Cr adatom on free-standing 1L 1H-MoTe2 with one top-face Te atom exchanged for O, at its deepest site; r²SCAN+rVV10; r_min(Cr–Te) 2.77 angstrom